compound, space group, case, method, remark, longitudinal speed of sound in a polycrystal [km/s], transverse speed of sound in a polycrystal [km/s], elastic Debye temperature [K], experiment
VFeCu4, Cmmm, -, r2SCAN meta-GGA, doubtful, 5.104, 2.546, 371.7, -
Hf4BC3, Pm-3m, -, PET-MAD-S 1.6 (machine-learned potential), -, 5.771, 3.585, 502.6, -
cubic RbCdCl3, Pm-3m, -, DFT (PBEsol), -, 3.900, 2.019, 222.3, -
Li6PO5I, F-43m, -, SevenNet-0 (machine-learned potential), -, 5.465, 3.097, 447.3, -
FeNi7B4, Cmm2, -, r2SCAN meta-GGA, -, 7.134, 3.712, 603.1, -
B1 InP, -, external pressure of 1 GPa, GFN1-xTB (tight binding), -, 5.345, 2.915, 357.4, "InP (F-43m) at ambient pressure: longitudinal speed of sound 5.13 km/s; InP (zincblende, F-43m) at ambient pressure: transverse speed of sound 3.1 km/s (300 K), Debye temperature 420 K (273 K, calorimetric)"
CoPd, Pmma, external pressure of 20 GPa, HSE06 hybrid DFT, -, 5.267, 2.174, 314.4, -
Pt3Co2, Cmmm, -, r2SCAN meta-GGA, -, 4.612, 2.318, 323.0, -